Computed values

We ran PBE0 on Mg5BeNiS8 (#71) and found that its theoretical smallest direct gap is 2.120 eV.

When MnAu6Ag2 (#12) (-1.2% biaxial strain in the (100) plane) is calculated with r2SCAN, the longest distance from Ag to its first shell of neighbours is 2.983 Å and the strain normal to the (100) plane is 1.596 %.

Measurements on PbS (Fm-3m) find a refractive index of 4.01 (at 10000 nm). We ran rev-vdW-DF2 on PbS (#38) and found that its reflectance at 589 nm is 46.47 %, its refractive index at 589 nm is 4.967, its extinction coefficient at 589 nm is 1.230, its refractive index at 193 nm is 0.900 and its extinction coefficient at 193 nm is 1.875.

We ran PET-MAD-S 1.6 (machine-learned potential) on Ga3PAsSb (#156) (P3m1 order with 17% unlike pairs) and found that its formation energy is -0.3 eV/atom.

When CoFeBi2O8 (#65) (at 1.5 GPa) is calculated with HSE06, the theoretical band gap is 0.0 eV.

When Rh2CoPtAl4 (R-3m) is calculated with HISS, the density of states within about 0.2 eV of the Fermi level is 0.133 states/eV per atom, the spin polarisation near the Fermi level is 27.51 % and the largest spin moment on one atom is 1.684 μB.

We ran HSE06 on Cd2Mg8Se3STe6 (Pm) and found that its theoretical band gap is 2.0 eV.

When Co2PdFe9 (#123) is calculated with AM05, the density of states within about 0.4 eV of the Fermi level is 0.798 states/eV per atom, the spin polarisation near the Fermi level is -29.19 % and the largest spin moment on one atom is 2.662 μB.

We ran HISS on Zr3PtNiZnAl3 (#174) and found that its theoretical band gap is 0.0 eV.

When Cd2Al2Se3Te2 (#164) is calculated with PET-MAD-S 1.6+D3(BJ) (machine-learned potential), the volume is 27 Å³/atom.

When Mn3Si2Te6 (#163) is calculated with MS0 (remark: not the ground state; doubtful: it includes the strain energy of another functional's geometry), the formation energy is -0.2 eV/atom.

When YCo (Cmcm) (-2% uniaxial strain along [100]) is calculated with PET-OMAD-S (machine-learned potential), the volume is 19 Å³/atom.

We ran PBEsol on Lu3AlO6 (#146) (at 9 GPa) and found that its volume is 11 Å³/atom.

We ran PET-OMat-S (machine-learned potential) on Ca2Cu3PdGe2P2 (#5) and found that its bulk modulus is 88 GPa.

We ran PBEsol on TiRh4Zn2Ge (#123) (P4/mmm order with 67% unlike pairs) and found that its density of states within about 0.4 eV of the Fermi level is 0.401 states/eV per atom and its energy relative to the P4/mmm order with 100% unlike pairs is 22.33 meV/atom.

We ran HSE06 on Li4CoSn2S7 (#5) and found that its theoretical band gap is 3.1 eV.

We ran HSE06 on Sc4BiSe3 (#13) (remark: doubtful: it includes the strain energy of another functional's geometry) and found that its formation energy is -1.5 eV/atom.

We ran MACE-MPA-0 (machine-learned potential) on Ag2UO4 (Cmmm) and found that its volume is 18 Å³/atom.

When rock-salt NaF (#225) (+1.6% biaxial strain in the (001) plane, other dimensions held) is calculated with TASK, the electron effective mass is 0.62 m_e.

In the lab, ZnFe2O4 (Fd-3m) shows a formation enthalpy of -1171.6 kJ/mol (298 K). When ZnFe2O4 (#74) is calculated with vdW-DF-cx (remark: doubtful: it includes the strain energy of another functional's geometry), the formation energy is -1.5 eV/atom.

When C28H14O6 (#14) (at 4 GPa) is calculated with HSE06+D3(BJ), the electron effective mass is 1.73 m_e.

We ran PBEsol on Pb3Ge5Se2Te6 (#8) (+1% uniaxial strain along [100], other dimensions held) and found that its energy relative to the unstrained cell is 0.472 meV/atom and its uniaxial stress, positive in tension is 0.561 GPa.

We ran r2SCAN+rVV10 on Ag4BaAs2 (R-3m) and found that its density of states within about 0.2 eV of the Fermi level is 0.090 states/eV per atom.

We ran vdW-DF3-opt2 on TaZnAl2 (P4/mmm) and found that its theoretical band gap is 0.0 eV.

We ran PET-OMat-S (machine-learned potential) on Ti3AuIn2 (P4/mmm) (+3% biaxial strain in the (001) plane, other dimensions held) and found that its energy relative to the unstrained cell is 20.75 meV/atom and its mean in-plane stress, positive in tension is 5.518 GPa.

We ran optB88-vdW on MnFePd2Ni4 (#123) (+0.5% biaxial strain in the (001) plane) and found that its density of states within about 0.2 eV of the Fermi level is 0.737 states/eV per atom, its spin polarisation near the Fermi level is -40.00 % and its largest spin moment on one atom is 3.459 μB.

When IrCo5Ag2 (#38) (+1% uniaxial strain along [001]) is calculated with PBEsol, the volume is 13 Å³/atom.

When InGaZnO4 (amorphous) is measured, the electron mass is 0.34 m_e. We ran BLYP on InGaZnO4 (#160) and found that its electron effective mass is 0.16 m_e.

When TbMnSb2 (P4/nmm) is calculated with HISS, the density of states within about 0.2 eV of the Fermi level is 0.310 states/eV per atom, the spin polarisation near the Fermi level is 30.76 % and the largest spin moment on one atom is 6.178 μB.

When Y3O4Br (P4/mmm) is calculated with MACE-MPA-0 (machine-learned potential), the volume is 18 Å³/atom.

When WVSTe3 (P3m1) (spins alternating (0001) planes) is calculated with rev-vdW-DF2, the magnetic moment is 0.0 μB/atom.

We ran HSE06 on LiSc2BiO6 (R3) (R3 order with 12% unlike pairs) and found that its density is 5.402 g/cm³, its mean distance to the nearest neighbour is 2.021 Å, its lattice constant a is 5.375 Å and its lattice constant c is 29.62 Å.